First-principles data

formula, space group, functional, optical dielectric constant calculated with r2SCAN
Bi2Cd3OF10, R-3m, r2SCAN, 3.16
Al5GaSb2As4, P-4m2, r2SCAN, 9.48
AlSiCN, Pmn2_1, r2SCAN, 5.33
Al2Te3, Cc, r2SCAN, 7.29
BeCdSi2As4, I-4, r2SCAN, 10.69
ZnSi2CN2, P63mc, r2SCAN, 5.34
Al2GaN3, Cc, r2SCAN, 4.57
NaGeB3, Amm2, r2SCAN, 8.62
InAg3F6, P2_1/c, r2SCAN, 3.03
gamma-P3N5, -, r2SCAN, 4.88
BiCaKF6, Cmcm, r2SCAN, 2.51
ZnSiN2, Pca2_1, r2SCAN, 4.83
PtGaSe, P21/c, r2SCAN, 20.96
LaLuSi2Se6, R3, r2SCAN, 5.72
Be2P2O7, Pnma, r2SCAN, 2.44
K2NaY2As3O12, I4_1/acd, r2SCAN, 2.96
WZnO4, P2/c, r2SCAN, 4.90
Sn2NaI5, Cmcm, r2SCAN, 6.03
GaCo3Ta3SiAs, C222, r2SCAN, 18.66
AlSF, P4_2/mmc, r2SCAN, 4.04
CaY2Se4, I-42d, r2SCAN, 7.85
HfPb2O6, P4_2/mnm, r2SCAN, 5.57
AgThPO, R-3m, r2SCAN, 9.59
thortveitite-type Lu2Si2O7, -, r2SCAN, 3.10